Ca2Ni [P-1] / HSE12s+SOC / density of states within about 0.4 eV of the Fermi level 0.572 states/eV per atom
CaPb2Te3(10-10) [P-3m1], 11.8 Å thick layer / LDA / electron affinity 4.3 eV